According to HSE, orthorhombic IrPTe (Pmn2_1) has a calculated Eg (direct) of 1.859 eV.

According to HSE, Ba3HfSn2O9 (P-3m1) has a calculated Eg (direct) of 4.615 eV.